Computed values

When rutile-type palladium(II) fluoride is calculated with optB88-vdW, the density of electronic states g(E) within roughly 0.2 eV on either side of the Fermi level is 0.825 states/eV per atom.